Formula, Symmetry, System, Theory, Remark, Result
triclinic C32H28F6N8O4Zn, P-1, "point defect Cl_F, Wyckoff 2i, at 0.5 1.0 0.66 in direct coordinates", r2SCAN+rVV10 with HSE06 band edges, -, charge-state transition level (-1/-2) under the CBM 0.35 eV
Bi4Ge3O12, I-43d, interstitial Ge, r2SCAN with HSE06 band edges, -, charge-state transition level (-3/-4) under the CBM 0.60 eV
Ba3AlF9, Pnma, "Y on Ba's site, site 4c at 0.17 0.25 0.54", r2SCAN with HSE06 band edges, further charges may be stable, charge-state transition level (-2/-3) under the CBM 0.40 eV
trigonal Mg4Sb2O9, P-3c1, "point defect Vac_O, Wyckoff 6f, x = 0.29, y = 0, z = 0.25", DD-RSH-CAM, -, charge-state transition level (0/-1) under the CBM 0.56 eV